Calculated properties

According to rev-vdW-DF2, TiNCl* dissociation to TiN* + Cl* on TiN(100) (N/Ti termination) has a length of the breaking Ti-Cl bond in the transition state of 3.76 Å, a magnitude of the imaginary vibrational wavenumber at the saddle point, slab kept rigid of 59 cm^-1, a Bader charge on the adsorbate in the transition state (net) of -0.74 e and a ZPE correction to the forward barrier of -0.01 eV. According to rev-vdW-DF2, Ti(N(CH3)2)2Cl2* + AlH2* → Ti(N(CH3)2)2Cl* + AlH2Cl* on the Al-terminated Al3Ti(110) surface has a length of the breaking Ti-Cl bond in the transition state of 3.40 Å, a TS Cl···Al distance (bond formation) of 3.81 Å, a magnitude of the imaginary vibrational wavenumber at the saddle point, slab kept rigid of 85 cm^-1, a Bader charge on the adsorbate in the transition state (net) of -2.49 e and a ZPE correction to the forward barrier of -0.02 eV. At the rev-vdW-DF2 level, the reaction Ti(CH3)Cl3* + Si* → Ti(CH3)Cl2* + SiCl* on Si-terminated C54-TiSi2(111) (remark: the barrier may be too low, as DFT didn't follow the whole path) shows a length of the breaking Ti-Cl bond in the transition state of 3.20 Å, a TS Cl···Si distance (bond formation) of 2.16 Å, a magnitude of the imaginary vibrational wavenumber at the saddle point, slab kept rigid of 56 cm^-1, a Bader charge on the adsorbate in the transition state (net) of -0.85 e and a ZPE correction to the forward barrier of -0.02 eV. According to rev-vdW-DF2, the reaction between the adsorbates Ti(N(CH3)2)2Cl2 and AlCl2 that leaves Ti(N(CH3)2)2Cl and AlCl3 bound to the aluminum-terminated (110) face of gamma-TiAl has a length of the breaking Ti-Cl bond in the transition state of 3.30 Å, a TS Cl···Al distance (bond formation) of 2.35 Å, a magnitude of the imaginary vibrational wavenumber at the saddle point, slab kept rigid of 61 cm^-1, a Bader charge on the adsorbate in the transition state (net) of -2.30 e and a ZPE correction to the forward barrier of -0.02 eV. According to rev-vdW-DF2, the dissociation of TiCl3* into TiCl2* and Cl* on the Si-terminated TiSi(210) surface (lattice parameters b < c < a) has a length of the breaking Ti-Cl bond in the transition state of 3.09 Å, a magnitude of the imaginary vibrational wavenumber at the saddle point, slab kept rigid of 99 cm^-1, a Bader charge on the adsorbate in the transition state (net) of -0.70 e and a ZPE correction to the forward barrier of -0.02 eV.